Simulation summary

| crystal | system | method | remark | energy barrier to polarisation reversal, ΔEb [meV per formula unit] | E_reversed − E_initial (dopants fixed in place) [meV per formula unit] | half the switched polarization along c [μC/cm²] |
|---|---|---|---|---|---|---|
| polar Pca2₁ phase of ZrO₂ with 6.25 cat.% Dy and compensating vacancies on 1.56% of O sites | σ = 0, Zr₃₀Dy₂O₆₃ SQS (one configuration), homogeneous P reversal through P4_2/nmc | LDA | not checked against measurements | 26.8 | 13.8 | 50.3 |